Computed values

DFT (PBEsol) predicts that TaHfCN in R3m, #160 has a density of electronic states g(E) within roughly 0.4 eV on either side of the Fermi level of 0.286 states/eV per atom.

WC gives Sn4Pd in Ccce, #68 a density of electronic states g(E) within roughly 0.4 eV on either side of the Fermi level of 0.396 states/eV per atom.

DFT-LDA predicts that a neutral Li interstitial in BiInH6 in P4/mmm (32-atom cell) (remark: doubtful) has a density of electronic states g(E) within roughly 0.4 eV on either side of the Fermi level of 0.077 states/eV per atom.

DFT-LDA predicts that Sb substituting for Te (next to 3 Mo) in NbMoTe4 in P-6m2 (under +2.4% of biaxial strain in the (0001) plane, 6.25% Sb) (remark: doubtful: the cells may differ in a second way, such as a distortion that only some of them made, so their differences needn't come from the stated change) has a density of electronic states g(E) within roughly 0.4 eV on either side of the Fermi level of 0.515 states/eV per atom.

revPBE gives neutral antisite Si on the Ge sublattice (SiGe) in ordered Si1.5Ge0.5C in Pmm2, #25 (24-atom cell) a density of electronic states g(E) within roughly 0.4 eV on either side of the Fermi level of 0.127 states/eV per atom.

DFT (PBEsol) gives substitutional Cu on the Zn site (CuZn) in ZnSiP2 in P3m1, #156 (25% Cu) (remark: doubtful: the k-mesh, or the interpolation on it, may be too coarse) a density of electronic states g(E) within roughly 0.4 eV on either side of the Fermi level of 0.221 states/eV per atom.

DFT (PBEsol) gives Ge2Si5C5 in Cm, #8 a density of electronic states g(E) within roughly 0.4 eV on either side of the Fermi level of 0.134 states/eV per atom.

LDA (VWN) predicts that substitutional In on the Mo site (InMo) (site 1 of 2) in monoclinic MoTe2 (25% In) has a density of electronic states g(E) within roughly 0.4 eV on either side of the Fermi level of 0.501 states/eV per atom.

r2SCAN meta-GGA predicts that substitutional Al on the Mg site (AlMg) in MgCu in Pm-3m, #221 (1 in 16) has a density of electronic states g(E) within roughly 0.4 eV on either side of the Fermi level of 0.276 states/eV per atom.

DFT-LDA predicts that substitutional Co on the Pt site (CoPt) in NiPdPtFe in Pmmm, #47 (25% Co) has a density of electronic states g(E) within roughly 0.4 eV on either side of the Fermi level of 0.976 states/eV per atom, a DOS spin polarization near EF of -45.96 %, a total spin magnetic moment of the cell of 19.02 μ_B and a largest local magnetic moment (spin contribution) of 2.982 μ_B.

revPBE gives a neutral Ti interstitial in TiMoS4 in P-6m2 (24-atom cell) a density of electronic states g(E) within roughly 0.4 eV on either side of the Fermi level of 0.409 states/eV per atom.

r2SCAN meta-GGA gives substitutional Ta on the Nb site (TaNb) in NbS in P-6m2, #187 (25% Ta) a density of electronic states g(E) within roughly 0.4 eV on either side of the Fermi level of 0.573 states/eV per atom.

DFT-LDA predicts that a neutral Si vacancy (VSi) in C54-TiSi2 (36-atom cell) has a density of electronic states g(E) within roughly 0.4 eV on either side of the Fermi level of 0.446 states/eV per atom.

PBE+D3(BJ) gives substitutional Bi on the Te site (BiTe) (next to 3 Ta) in WTaSe2Te2 in P3m1, #156 (1 in 8) (remark: doubtful: the average over energy may be far from the value at the Fermi level itself, and can even change the other way) a density of electronic states g(E) within roughly 0.4 eV on either side of the Fermi level of 0.366 states/eV per atom.

DFT (PBE) predicts that AlB3P2Sb2 in Pm, #6 has a density of electronic states g(E) within roughly 0.4 eV on either side of the Fermi level of 0.275 states/eV per atom.

DFT (PBE) gives neutral antisite Ag on the Al sublattice (AgAl) (next to 4 Ag and 8 Al) in Al3Ag in Cmmm, #65 (32-atom cell) a density of electronic states g(E) within roughly 0.4 eV on either side of the Fermi level of 0.353 states/eV per atom.

r2SCAN meta-GGA predicts that substitutional Cl on the S site (ClS) (next to 2 Mo and 1 Re) in ReMoS2Te2 in Imm2, #44 (1 in 8) (remark: doubtful) has a density of electronic states g(E) within roughly 0.4 eV on either side of the Fermi level of 0.335 states/eV per atom.

vdW-DF-C09 gives Ga4PtRhLi2 in R-3m, #166 (under +2% of biaxial strain in the (0001) plane ({111} on the underlying cubic axes)) a density of electronic states g(E) within roughly 0.4 eV on either side of the Fermi level of 0.327 states/eV per atom.

DFT (PBE) gives substitutional Sb on the Mo site (SbMo) in a sheet of MoTaS4 (16.7% Sb) a density of electronic states g(E) within roughly 0.4 eV on either side of the Fermi level of 0.315 states/eV per atom.

DFT (PBEsol) gives substitutional Ga on the Si site (GaSi) in BaSi2 in P6/mmm, #191 (1 in 24) (remark: doubtful: the cells may differ in a second way, such as a distortion that only some of them made, so their differences needn't come from the stated change) a density of electronic states g(E) within roughly 0.4 eV on either side of the Fermi level of 0.495 states/eV per atom.

revTPSS predicts that BiGaPt6 in P4/mmm, #123 has a density of electronic states g(E) within roughly 0.4 eV on either side of the Fermi level of 0.518 states/eV per atom.

RPBE predicts that NiPdPt2Si4 in Pm, #6 has a density of electronic states g(E) within roughly 0.4 eV on either side of the Fermi level of 0.292 states/eV per atom.

r²SCAN+rVV10 gives neutral antisite C on the S sublattice (CS) in Zr2CS MAX phase (32-atom cell) a density of electronic states g(E) within roughly 0.4 eV on either side of the Fermi level of 0.223 states/eV per atom.

DFT-LDA gives a free-standing 2D crystal of VMoS4 a density of electronic states g(E) within roughly 0.4 eV on either side of the Fermi level of 0.496 states/eV per atom.